optB88-vdW//r2SCAN+rVV10 predicts that a full inhibitor layer of pyridine (bound by pyridine → pyridine*) on Ru(0001) surface covered by disordered RuO2 with 3.8 OH/nm² (Ru native-oxide model) (1.57 nm² cell, 1.9 molecules per nm²) (remark: r2SCAN+rVV10 missed its lab check on layers' densities and losses; its electronic state is in doubt; one more molecule would fit; one patch of a glass that a learned potential made) has a mean ΔE_r per molecule of -1.45 eV.